Compound & Method & Result \\
\hline
tetragonal Ni$_3$P(100) grown on tetragonal MnO$_2$(100) & r²SCAN+rVV10 & shortest distance across 1.85 Å; interface dipole -2.47 eV \\
cubic Pd$_{16}$S$_7$(110) grown on cubic GaSb(110) & r²SCAN+rVV10 & shortest distance across 2.40 Å; interface dipole 0.50 eV \\
TaN(10-11) (P-62m) grown on M'-type GdTaO$_4$(001) & r²SCAN+rVV10 & shortest distance across 1.94 Å; interface dipole 0.01 eV \\
Cmcm YGe(010) on P21 Te2O5(001) & r²SCAN+rVV10 & shortest distance across 2.11 Å; interface dipole -2.72 eV \\
Pm-3m TmTl(110) on Pbca HfO2(011) & r²SCAN+rVV10 & shortest distance across 2.22 Å; interface dipole 1.26 eV \\
cubic ZrB$_{12}$(110) grown on cubic Lu$_2$Ti$_2$O$_7$(110) & r²SCAN+rVV10 & shortest distance across 1.38 Å; interface dipole 1.10 eV \\
rhombohedral CaCO$_3$(10-14) grown on trigonal GaPO$_4$(0001) & r²SCAN+rVV10 & shortest distance across 1.81 Å; interface dipole -1.49 eV \\
hexagonal Sc$_5$Ge$_3$(0001) grown on β-ZrMo$_2$O$_8$(20-1) & r²SCAN+rVV10 & shortest distance across 2.02 Å; interface dipole -3.13 eV \\
B2 HoHg(110) grown on rhombohedral Sb$_2$Te$_3$(0001) & r²SCAN+rVV10 & shortest distance across 2.95 Å; interface dipole -0.41 eV \\
hexagonal LaZn$_5$(10-10) grown on cubic CaSe(100) & r²SCAN+rVV10 & shortest distance across 2.47 Å; interface dipole 1.11 eV \\
orthorhombic TaNi$_3$(010) grown on zircon-type NbBO$_4$(110) & r²SCAN+rVV10 & shortest distance across 1.88 Å \\
cubic TiIr$_3$(110) grown on orthorhombic MgB$_7$(001) & r²SCAN+rVV10 & shortest distance across 2.01 Å; interface dipole 0.48 eV \\
trigonal PtSe$_2$(0001) grown on cubic BN(110) & r²SCAN+rVV10 & shortest distance across 3.34 Å; interface dipole 0.15 eV \\
cubic NbN(100) grown on cubic Ca$_3$SnO(100) & r²SCAN+rVV10 & shortest distance across 2.05 Å; interface dipole 1.05 eV \\
orthorhombic PtGe$_2$(101) grown on tetragonal CdZnTe$_2$(001) [zincblende (100)] & r²SCAN+rVV10 & shortest distance across 2.49 Å; interface dipole 0.13 eV \\
I-42d ZnGeAs2(100) on P-4m2 InGaAs2(001) [zincblende (100)], fit 3 & r²SCAN+rVV10 & shortest distance across 2.43 Å \\
rhombohedral Bi$_3$Se$_4$(0001) grown on monoclinic Bi$_2$Se$_3$O$_{10}$(110) & r²SCAN+rVV10 & shortest distance across 2.96 Å; interface dipole -0.08 eV \\
tetragonal ZrH$_2$(112) grown on monoclinic InTaO$_4$(010) & r²SCAN+rVV10 & shortest distance across 2.09 Å; interface dipole -1.15 eV \\
monoclinic NbSb$_2$(20-1) grown on triclinic HfZrO$_4$(001) [baddeleyite (001)] & r²SCAN+rVV10 & shortest distance across 2.07 Å; interface dipole 0.24 eV \\
Pmmn Ag3Sn(001) on P42/mnm NiF2(100) & r²SCAN+rVV10 & shortest distance across 2.48 Å; interface dipole -0.81 eV \\
hexagonal ZrB$_2$(0001) grown on tetragonal Cu$_2$CdSiTe$_4$(103) & r²SCAN+rVV10 & shortest distance across 2.69 Å; interface dipole 0.03 eV \\
hexagonal Zn(0001) grown on hexagonal InN(0001)A & r²SCAN+rVV10 & shortest distance across 1.90 Å; interface dipole -0.13 eV \\
tetragonal CoPt(001) grown on tetragonal K$_2$HgO$_2$(001) & r²SCAN+rVV10 & shortest distance across 3.62 Å; interface dipole 2.18 eV \\
hexagonal Ru(0001) grown on rhombohedral Bi$_2$Se$_3$(0001) & r²SCAN+rVV10 & shortest distance across 2.46 Å; interface dipole 0.41 eV \\